Computed values

crystal; symmetry; functional; result
orthorhombic Sc2MnBaS5; Cmcm; r2SCAN; "density 3.43 g cm⁻³; energy relative to competing phases 71 meV per atom; E_coh 5.10 eV atom⁻¹"
tetragonal ordered Mg0.5Zn0.5MnGe; P4mm; r2SCAN; cell volume per atom 16.6 A^3/atom